Compound; Symmetry; Case; Theory; Result
In4Ga2P3Sb3; No. 8; ε_biax = +1.6% in the (001) plane, all other strains zero; MACE-MPA-0+D3(BJ) (machine-learned potential); "E_strain 5.393 meV per atom; ⟨σ_∥⟩ (tension positive) 1.878 GPa"
Cd2MgZnS2Se2; No. 42; -2.4% [010] uniaxial strain, lateral dimensions fixed; PBE; "E_strain 4.331 meV per atom; longitudinal stress in uniaxial tension (+) or compression (−) -2.071 GPa"
Cd2PI; No. 160; -1.5% (0001) biaxial strain; LDA; "E_strain 4.678 meV per atom; ⟨σ_∥⟩ (tension positive) -1.713 GPa"
zinc-blende Si0.5Ge0.5; -; -0.5% (001) biaxial strain; PBE; "E_strain 0.498 meV per atom; ⟨σ_∥⟩ (tension positive) -0.730 GPa"
SnSb; P4/mmm; +0.75% uniaxial strain along [110]; PET-OMAD-S (machine-learned potential); "E_strain 0.221 meV per atom; longitudinal stress in uniaxial tension (+) or compression (−) 0.324 GPa"
Sc2GaAlO6; No. 8; -1.5% [100] uniaxial strain; MACE-MPA-0 (machine-learned potential); "E_strain 1.022 meV per atom; longitudinal stress in uniaxial tension (+) or compression (−) -1.956 GPa"
Al4N3P; No. 6; +1% (001) biaxial strain; PBE; "E_strain 2.177 meV per atom; ⟨σ_∥⟩ (tension positive) 2.768 GPa"
wurtzite MgTe; P63mc; -3% biaxial strain in the (0001) plane; LDA; "E_strain 12.03 meV per atom; ⟨σ_∥⟩ (tension positive) -1.999 GPa"
Sr2HfTiO6; No. 38; -1.5% (001) biaxial strain; PET-OMat-S+D3(BJ) (machine-learned potential); "E_strain 5.975 meV per atom; ⟨σ_∥⟩ (tension positive) -4.949 GPa"
CsCl-type RbI; No. 221; +2% (001) biaxial strain; PBEsol; "E_strain 2.932 meV per atom; ⟨σ_∥⟩ (tension positive) 0.632 GPa"
Pu2C3-type Y2C3; -; ε_biax = +2.25% in the (001) plane, all other strains zero; SevenNet-0 (machine-learned potential); "E_strain 11.69 meV per atom; ⟨σ_∥⟩ (tension positive) 5.692 GPa"
InGa7PAs7; No. 8; ε_biax = +3% in the (001) plane, all other strains zero; PBE; "E_strain 17.50 meV per atom; ⟨σ_∥⟩ (tension positive) 3.771 GPa"
ordered LiCl0.75Br0.25; No. 12; ε_biax = +2.4% in the (010) plane, all other strains zero; PBE; "E_strain 4.873 meV per atom; ⟨σ_∥⟩ (tension positive) 1.682 GPa"
rutile TiO2; -; ε_biax = +1% in the (001) plane, all other strains zero; Buckingham (force field); "E_strain 3.369 meV per atom; ⟨σ_∥⟩ (tension positive) 5.195 GPa"
O3-KCrS2; -; ε_biax = -3.6% in the (0001) plane, all other strains zero; SevenNet-0 (machine-learned potential); "E_strain 22.73 meV per atom; ⟨σ_∥⟩ (tension positive) -5.209 GPa"
ordered Sn0.25Si0.75C; No. 215; -1% [111] uniaxial strain; GFN1-xTB (tight binding); "E_strain 1.308 meV per atom; longitudinal stress in uniaxial tension (+) or compression (−) -3.610 GPa"